When a neutral silver antisite on the platinum site (next to 2 Ag, 2 Hf and 8 Pt) in HfPt6Ag in P4/mmm (supercell size: 32 atoms) is calculated with hybrid DFT (HSE06), the electronic DOS in a window of about ±0.4 eV centered on the Fermi energy is 0.577 states/eV per atom.

We ran DFT (r2SCAN) on Sn substituting for Ta in TaNbNi2Al4 in Cm (1 in 4) and found that its electronic DOS in a window of about ±0.4 eV centered on the Fermi energy is 0.576 states/eV per atom.

We ran DFT (r2SCAN) on a gold atom occupying a palladium lattice site (next to 4 Ag, 2 Nb and 6 Pd) in NbPd5Ag2 in I4/mmm (1 in every 20 substituted) and found that its electronic DOS in a window of about ±0.4 eV centered on the Fermi energy is 0.454 states/eV per atom.

When a platinum atom occupying a cobalt lattice site in SrCo2Al9 in P6/mmm (1 in every 4 substituted) is calculated with SG4, the electronic DOS in a window of about ±0.4 eV centered on the Fermi energy is 0.240 states/eV per atom.